{"compound": "Ti3Cu", "space_group": "#223", "method": "r2SCAN+rVV10", "remark": "doubtful: it includes the strain energy of another functional's geometry", "formation energy from the elements [eV per atom]": -0.05}
{"compound": "HfSSe", "space_group": "#156", "system": "-2% isotropic strain within the (0001) plane", "method": "PET-OMAD-S+D3(BJ) (machine-learned potential)", "mean atomic volume [Å^3/atom]": 20.7}
{"compound": "CaAl2C2", "space_group": "#164", "method": "r2SCAN", "hole effective mass (harmonic mean over directions) [m_e]": 0.475}
{"compound": "WVMo2S8", "space_group": "#187", "system": "using the WHfMo2S8 cell parameters", "method": "r2SCAN+D3(BJ)", "remark": "without LO-TO splitting", "highest phonon wavenumber at q = 0 (without LO–TO splitting) [cm-1]": 456}
{"compound": "AlNb2B6", "space_group": "#191", "method": "r2SCAN+rVV10", "mean atomic volume [Å^3/atom]": 9.0}
{"compound": "Li2NaTa3O9", "space_group": "#164", "method": "MACE-MPA-0 (machine-learned potential)", "mean atomic volume [Å^3/atom]": 12.6}
{"compound": "ordered In0.6Ga0.4P", "space_group": "#160", "method": "PET-OMat-S (machine-learned potential)", "wavenumber of the lowest-lying optical phonon at the Brillouin zone centre (negative if imaginary) [cm-1]": 41.12, "κ_l,avg (300 K) [W/(m K)]": 30.80, "basal-plane (⊥ c) lattice thermal conductivity at T = 300 K [W/(m K)]": 33.29, "isotopically pure lattice thermal conductivity κ_pure at 300 K, averaged over x, y and z [W/(m K)]": 31.30}
{"compound": "PdGa2", "space_group": "Fm-3m", "method": "HSE06", "elastic tensor component C44 [GPa]": 23.84, "ν_H": 0.414, "aggregate compressional wave velocity V_P [km s⁻¹]": 4.089, "v_t (polycrystal) [km s⁻¹]": 1.563, "Θ_D (elastic) [K]": 203.5}
{"compound": "half-Heusler ZrRhBi", "system": "-2% isotropic strain within the (001) plane", "method": "RS-DDH", "calculated VBM–CBM gap [eV]": 1.20}
{"compound": "AgGaP2Se5S", "space_group": "#1", "method": "PBEsol+D3(BJ)", "formation energy from the elements [eV per atom]": -0.21}
{"compound": "YRh", "space_group": "#194", "method": "PBEsol", "DOS within ~0.2 eV of E_F [states/eV per atom]": 0.419, "Fermi velocity averaged over the Fermi surface [10⁵ m/s]": 4.614, "Drude ħω_p (rms average over x, y and z) [eV]": 3.621, "Drude ħω_p (ab-plane component) [eV]": 3.613, "c-axis unscreened plasma energy [eV]": 3.636, "direction-averaged ρλ [10⁻¹⁶ Ω m²]": 19.52}
{"compound": "LaHfNbO6", "space_group": "#163", "system": "-0.5% isotropic strain within the (0001) plane", "method": "HSE12+SOC", "calculated direct band gap [eV]": 5.893}
{"compound": "AuRhO2", "space_group": "#194", "method": "HSE06", "calculated direct band gap [eV]": 2.524, "Voigt–Reuss–Hill shear modulus [GPa]": 60.38, "E_Hill [GPa]": 164.0, "elastic tensor component C11 [GPa]": 271.9, "elastic tensor component C12 [GPa]": 113.6, "elastic tensor component C13 [GPa]": 150.4}
{"compound": "Cs2Ag2SeTe", "space_group": "#187", "method": "r2SCAN", "hole effective mass (harmonic mean over directions) [m_e]": 0.200}
{"compound": "ordered AlP0.75Sb0.25", "space_group": "#38", "method": "LC-ωPBE", "calculated VBM–CBM gap [eV]": 5.27}
{"compound": "Rb3Cr3SeS5", "space_group": "#8", "method": "PBEsol+DMFT", "largest long-lived d-shell local moment in the paramagnetic state [μB]": 3.173, "largest instantaneous d-shell magnetic moment [μB]": 3.371}